Simulation summary

Ti-Ni compound Ti2Ni3 (space group C2/m); MACE-MPA-0 (machine-learned potential); shear modulus (Hill average) 54.22 GPa; Young's modulus (Hill average) 144.2 GPa; Poisson's ratio (Hill average) 0.330; longitudinal speed of sound in a polycrystal 5.510 km/s; transverse speed of sound in a polycrystal 2.778 km/s; elastic Debye temperature 395.9 K
lithium magnesium zinc nitride (Li2MgZnN2) (space group R3m); BEEF-vdW; shear modulus (Hill average) 79.41 GPa; Young's modulus (Hill average) 189.7 GPa; elastic constant C11 204.6 GPa; elastic constant C12 45.31 GPa; elastic constant C13 60.76 GPa
Ga4Al2As5Sb (space group P3m1); GGA-PBEsol; shear modulus (Hill average) 36.64 GPa; Young's modulus (Hill average) 92.51 GPa; elastic constant C11 117.2 GPa; elastic constant C12 44.11 GPa; elastic constant C13 30.17 GPa; elastic constant C33 141.2 GPa
Cr2VSiC4 (space group P3m1); MACE-MPA-0 (machine-learned potential); shear modulus (Hill average) 50.91 GPa; Young's modulus (Hill average) 138.0 GPa; elastic constant C11 281.9 GPa; elastic constant C12 190.0 GPa; elastic constant C13 118.4 GPa; elastic constant C33 151.8 GPa
Th3Te3H3IBr2 (space group Cm); SevenNet-0+D3(BJ) (machine-learned potential); shear modulus (Hill average) 14.16 GPa; Young's modulus (Hill average) 34.99 GPa; Poisson's ratio (Hill average) 0.235
potassium tin lead fluoride (K2SnPbF6) (space group Pm); PET-MAD-S 1.6+D3(BJ) (machine-learned potential); shear modulus (Hill average) 8.55 GPa; Young's modulus (Hill average) 22.11 GPa; highest zone-centre vibration of the computed cell 500.7 cm⁻¹; Poisson's ratio (Hill average) 0.293; longitudinal speed of sound in a polycrystal 2.586 km/s; transverse speed of sound in a polycrystal 1.400 km/s
Pt-Ni-Co-Al compound PtNiCoAl3 (space group P4mm); MACE-MPA-0 (machine-learned potential); shear modulus (Hill average) 61.33 GPa; Young's modulus (Hill average) 165.9 GPa; elastic constant C11 244.3 GPa; elastic constant C12 149.6 GPa; elastic constant C13 173.7 GPa; elastic constant C33 207.5 GPa
zirconium tungsten carbide (ZrWC) (space group P-62m); PET-OMat-S (machine-learned potential); shear modulus (Hill average) 98.31 GPa; Young's modulus (Hill average) 258.1 GPa; elastic constant C11 327.5 GPa; elastic constant C12 192.7 GPa; elastic constant C13 162.5 GPa; elastic constant C33 378.8 GPa
LaCdAsO (space group P4/nmm); SevenNet-0 (machine-learned potential); shear modulus (Hill average) 21.37 GPa; Young's modulus (Hill average) 57.44 GPa; elastic constant C11 112.8 GPa; elastic constant C12 49.24 GPa; elastic constant C13 43.83 GPa; elastic constant C33 70.13 GPa
potassium indium sulfide (KInS2) (space group R3m); PET-OMAD-S (machine-learned potential); shear modulus (Hill average) 23.47 GPa; Young's modulus (Hill average) 60.15 GPa; elastic constant C11 80.82 GPa; elastic constant C12 35.79 GPa; elastic constant C13 24.08 GPa; elastic constant C33 83.97 GPa
Sn2TiS5Se (space group P3m1); MACE-MPA-0+D3(BJ) (machine-learned potential); shear modulus (Hill average) 22.79 GPa; Young's modulus (Hill average) 56.74 GPa; elastic constant C11 128.8 GPa; elastic constant C12 40.99 GPa; elastic constant C13 10.42 GPa; elastic constant C33 33.61 GPa
CaCoGeSi2 (space group I4mm); PET-OMat-S (machine-learned potential); shear modulus (Hill average) 40.78 GPa; Young's modulus (Hill average) 106.5 GPa; elastic constant C11 128.4 GPa; elastic constant C12 65.01 GPa; elastic constant C13 69.02 GPa; elastic constant C33 172.1 GPa
Zn3CdSeTe3 (space group Amm2); Stillinger-Weber (force field); shear modulus (Hill average) 23.90 GPa; Young's modulus (Hill average) 62.62 GPa; Poisson's ratio (Hill average) 0.310; longitudinal speed of sound in a polycrystal 3.915 km/s; transverse speed of sound in a polycrystal 2.054 km/s; elastic Debye temperature 224.6 K
La-Ag-Al compound La2Ag2Al (space group Immm); SevenNet-0 (machine-learned potential); shear modulus (Hill average) 11.47 GPa; Young's modulus (Hill average) 32.10 GPa; Poisson's ratio (Hill average) 0.400; longitudinal speed of sound in a polycrystal 3.200 km/s; transverse speed of sound in a polycrystal 1.307 km/s; elastic Debye temperature 149.1 K
CaAsH (space group P21/m); PBEsol+SOC; shear modulus (Hill average) 25.36 GPa; Young's modulus (Hill average) 63.30 GPa; Poisson's ratio (Hill average) 0.248; longitudinal speed of sound in a polycrystal 4.638 km/s; transverse speed of sound in a polycrystal 2.685 km/s; elastic Debye temperature 337.0 K
Y2MgGeO6 (space group R-3); SevenNet-l3i5 (machine-learned potential); shear modulus (Hill average) 54.92 GPa; Young's modulus (Hill average) 143.6 GPa; elastic constant C11 252.1 GPa; elastic constant C12 116.9 GPa; elastic constant C13 46.38 GPa; elastic constant C33 213.7 GPa
Cd7S2Se3Te2 (space group R3m); Stillinger-Weber (force field); shear modulus (Hill average) 27.99 GPa; Young's modulus (Hill average) 70.88 GPa; elastic constant C11 87.49 GPa; elastic constant C12 31.36 GPa; elastic constant C13 30.04 GPa; elastic constant C33 97.45 GPa
Ta-Nb-Mo-Rh compound TaNb2Mo2Rh (space group I4mm); PET-MAD-S 1.6 (machine-learned potential); shear modulus (Hill average) 78.72 GPa; Young's modulus (Hill average) 206.9 GPa; highest zone-centre vibration of the computed cell 249.9 cm⁻¹; energy of mixing from Ta3Mo2Rh and Nb3Mo2Rh in the P4/mmm structure -5.360 meV/atom; Poisson's ratio (Hill average) 0.314; longitudinal speed of sound in a polycrystal 5.114 km/s
Mo-W-Fe compound MoWFe8 (space group Cmmm); PET-OMat-S (machine-learned potential); shear modulus (Hill average) 75.01 GPa; Young's modulus (Hill average) 198.4 GPa; highest zone-centre vibration of the computed cell 283.9 cm⁻¹; energy of mixing from MoFe4 and WFe4 in the I4/mmm structure -0.123 meV/atom; Poisson's ratio (Hill average) 0.322; longitudinal speed of sound in a polycrystal 5.412 km/s
Zn2Hg2Se3S (space group C2); GGA-PBEsol; shear modulus (Hill average) 21.27 GPa; Young's modulus (Hill average) 57.09 GPa; highest zone-centre vibration of the computed cell 300.8 cm⁻¹; energy of mixing from HgZnS2 and HgZnSe2 in the I-42d structure 3.055 meV/atom; Poisson's ratio (Hill average) 0.342; longitudinal speed of sound in a polycrystal 3.611 km/s
Be-Ir-Al compound Be4IrAl (space group F-43m); PET-OMAD-S (machine-learned potential); shear modulus (Hill average) 145.1 GPa; Young's modulus (Hill average) 337.1 GPa; elastic constant C11 370.6 GPa; elastic constant C12 63.95 GPa; elastic constant C44 139.8 GPa; Poisson's ratio (Hill average) 0.162
BiIrLiAsO6 (space group R3); MACE-MPA-0 (machine-learned potential); shear modulus (Hill average) 34.39 GPa; Young's modulus (Hill average) 89.97 GPa; elastic constant C11 151.6 GPa; elastic constant C12 55.32 GPa; elastic constant C13 47.38 GPa; elastic constant C33 109.5 GPa
indium gallium aluminum antimonide (In2GaAlSb4) (space group Amm2); PET-OMAD-S (machine-learned potential); shear modulus (Hill average) 23.11 GPa; Young's modulus (Hill average) 59.01 GPa; Poisson's ratio (Hill average) 0.277; Vickers hardness (empirical estimate) 3.489 GPa; longitudinal speed of sound in a polycrystal 3.745 km/s; transverse speed of sound in a polycrystal 2.080 km/s
HgSnAs2 (space group I-42d); GGA-PBEsol; shear modulus (Hill average) 24.01 GPa; Young's modulus (Hill average) 62.93 GPa; elastic constant C11 75.64 GPa; elastic constant C12 45.38 GPa; elastic constant C13 45.21 GPa; elastic constant C33 74.63 GPa